DFT results

r2SCAN run on monoclinic Sr2MgSn3 in Cm, #8 finished: mass density = 5.023 g/cm^3, mean nearest-neighbour distance = 3.072 angstrom, unit-cell edge length a = 11.89 angstrom, lattice constant b = 4.828 angstrom, length of lattice vector c = 7.942 angstrom, ∠(a, c) of the conventional cell = 126.3 degrees
r²SCAN+D3(BJ) run on W3SSe5 in Cm finished: mass density = 8.947 g/cm^3, mean nearest-neighbour distance = 2.486 angstrom, unit-cell edge length a = 13.14 angstrom, lattice constant b = 3.280 angstrom, length of lattice vector c = 9.993 angstrom, ∠(a, c) of the conventional cell = 122.5 degrees
HSE06+D3 run on triclinic HfZr2S5Te in P1, #1, P1-type order, 44% pairs of dissimilar atoms finished: mass density = 4.801 g/cm^3, mean nearest-neighbour distance = 2.578 angstrom, unit-cell edge length a = 6.401 angstrom, lattice constant b = 7.324 angstrom, length of lattice vector c = 9.728 angstrom
r2SCAN run on Mg3ZnGe8O20 in Pm finished: mass density = 5.346 g/cm^3, mean nearest-neighbour distance = 1.872 angstrom, unit-cell edge length a = 7.362 angstrom, lattice constant b = 5.616 angstrom, length of lattice vector c = 7.809 angstrom, ∠(a, c) of the conventional cell = 90.11 degrees
r2SCAN run on CuAg2Sn4 in C2/m finished: mass density = 8.093 g/cm^3, mean nearest-neighbour distance = 2.734 angstrom, unit-cell edge length a = 12.90 angstrom, lattice constant b = 4.300 angstrom, length of lattice vector c = 5.820 angstrom, ∠(a, c) of the conventional cell = 106.5 degrees
r2SCAN run on NbO2 in Pbca finished: mass density = 6.419 g/cm^3, mean nearest-neighbour distance = 2.056 angstrom, unit-cell edge length a = 4.984 angstrom, lattice constant b = 5.287 angstrom, length of lattice vector c = 9.808 angstrom, minimum distance from Nb to any other atom = 2.028 angstrom [observed: NbO2 (tetragonal, I41/a): density 5.9 g/cm³ (theoretical density)]
r2SCAN run on RhNiCuAl in Pmmm finished: mass density = 8.585 g/cm^3, mean nearest-neighbour distance = 2.493 angstrom, unit-cell edge length a = 2.972 angstrom, lattice constant b = 4.004 angstrom, length of lattice vector c = 4.098 angstrom, ⟨d⟩ from the Rh site to its 12 NNs = 2.630 angstrom
r2SCAN run on orthorhombic WFeB2 in Pnma, #62 finished: mass density = 11.88 g/cm^3, mean nearest-neighbour distance = 1.972 angstrom, unit-cell edge length a = 5.217 angstrom, lattice constant b = 3.187 angstrom, length of lattice vector c = 8.787 angstrom, ⟨d⟩ from the W site to its 14 NNs = 2.528 angstrom
r2SCAN run on orthorhombic Ca3P2O8 in Cmce, #64 finished: mass density = 3.123 g/cm^3, mean nearest-neighbour distance = 1.708 angstrom, unit-cell edge length a = 6.610 angstrom, lattice constant b = 11.63 angstrom, length of lattice vector c = 8.579 angstrom, ⟨d⟩ from the Ca site to its 6 NNs = 2.368 angstrom [observed: Ca3P2O8 (β, R3c): density 3.14 g/cm³]
r2SCAN run on orthorhombic Ga4Al3N4As3 in Imm2, #44 finished: mass density = 5.054 g/cm^3, mean nearest-neighbour distance = 2.100 angstrom, unit-cell edge length a = 3.536 angstrom, lattice constant b = 3.543 angstrom, length of lattice vector c = 33.61 angstrom, ⟨d⟩ from the N site to its 4 NNs = 2.004 angstrom
r2SCAN run on monoclinic Y2FeMoCSi2 in Cm, #8 finished: mass density = 5.720 g/cm^3, mean nearest-neighbour distance = 2.209 angstrom, unit-cell edge length a = 10.91 angstrom, lattice constant b = 3.841 angstrom, length of lattice vector c = 6.984 angstrom, ∠(a, c) of the conventional cell = 127.9 degrees
r2SCAN run on tetragonal In2Ga2PSb3 in P-4m2, #115 finished: mass density = 5.375 g/cm^3, mean nearest-neighbour distance = 2.637 angstrom, unit-cell edge length a = 4.367 angstrom, length of lattice vector c = 12.40 angstrom, ⟨d⟩ from the Ga site to its 4 NNs = 2.660 angstrom
rev-vdW-DF2 run on monoclinic Ge2TiSe2Te2 in C2/m, #12 (remark: doubtful: the cell's symmetry or starting geometry may have kept it from a lower structure) finished: mass density = 5.242 g/cm^3, mean nearest-neighbour distance = 2.532 angstrom, unit-cell edge length a = 11.94 angstrom, lattice constant b = 3.584 angstrom, length of lattice vector c = 10.17 angstrom, ∠(a, c) of the conventional cell = 118.0 degrees
r2SCAN run on hexagonal NiZn2Al in P63/mmc, #194 finished: mass density = 6.609 g/cm^3, mean nearest-neighbour distance = 2.414 angstrom, unit-cell edge length a = 4.059 angstrom, length of lattice vector c = 7.623 angstrom, ⟨d⟩ from the Ni site to its 11 NNs = 2.560 angstrom
r2SCAN run on rhombohedral Zr2OsCo in R-3m, #166 (remark: not the ground state) finished: mass density = 10.43 g/cm^3, mean nearest-neighbour distance = 2.810 angstrom, unit-cell edge length a = 4.597 angstrom, length of lattice vector c = 11.26 angstrom, ⟨d⟩ from the Os site to its 8 NNs = 2.815 angstrom
r2SCAN run on hexagonal Zr2SiC in P63/mmc, #194 finished: mass density = 5.697 g/cm^3, mean nearest-neighbour distance = 2.445 angstrom, unit-cell edge length a = 3.323 angstrom, length of lattice vector c = 13.56 angstrom, ⟨d⟩ from the Si site to its 12 NNs = 3.084 angstrom
r2SCAN run on hexagonal HfZr3P4 in P-6m2, #187 finished: mass density = 6.465 g/cm^3, mean nearest-neighbour distance = 2.609 angstrom, unit-cell edge length a = 3.697 angstrom, length of lattice vector c = 25.01 angstrom
r2SCAN run on Hf2SnGeO8 in Cmmm finished: mass density = 8.086 g/cm^3, mean nearest-neighbour distance = 1.974 angstrom, unit-cell edge length a = 6.636 angstrom, lattice constant b = 6.700 angstrom, length of lattice vector c = 6.247 angstrom, ⟨d⟩ from the Sn site to its 6 NNs = 2.073 angstrom
r2SCAN run on trigonal AuCuIn2Sb4 in P3m1, #156 finished: mass density = 8.030 g/cm^3, mean nearest-neighbour distance = 2.848 angstrom, unit-cell edge length a = 4.335 angstrom, length of lattice vector c = 12.42 angstrom, average Sb-site bond length (first coordination sphere) = 2.929 angstrom
r2SCAN run on tetragonal Tl4S5Te in I4/m, #87 finished: mass density = 7.189 g/cm^3, mean nearest-neighbour distance = 2.775 angstrom, unit-cell edge length a = 9.482 angstrom, length of lattice vector c = 5.680 angstrom, average S-site bond length (first coordination sphere) = 2.747 angstrom
r2SCAN run on tetragonal La2CoAg in P4/mmm, #123 finished: mass density = 7.644 g/cm^3, mean nearest-neighbour distance = 3.088 angstrom, unit-cell edge length a = 3.551 angstrom, length of lattice vector c = 7.661 angstrom, minimum distance from Ag to any other atom = 3.317 angstrom
PBEsol run on Y3Mn2In3 in P-62m finished: mass density = 6.578 g/cm^3, mean nearest-neighbour distance = 2.870 angstrom, ⟨d⟩ from the Mn site to its 9 NNs = 2.914 angstrom
r2SCAN run on monoclinic Rb4Te3Se in Pm, #6 finished: mass density = 4.292 g/cm^3, mean nearest-neighbour distance = 3.166 angstrom, unit-cell edge length a = 5.868 angstrom, lattice constant b = 4.818 angstrom, length of lattice vector c = 11.00 angstrom, ∠(a, c) of the conventional cell = 90.68 degrees
r2SCAN run on cubic BiTe in Fm-3m, #225, (001) biaxial strain, ε = -0.75% finished: mass density = 8.368 g/cm^3, mean nearest-neighbour distance = 3.210 angstrom, smallest first-neighbour distance of tellurium = 3.210 angstrom, maximum distance from Te to its first-shell neighbors = 3.241 angstrom, out-of-plane strain ε_⊥ for the (001) orientation = 0.208 % [observed: unstrained BiTe (tsumoite, P-3m1): density 8.16 g/cm³ (natural mineral, directly measured)]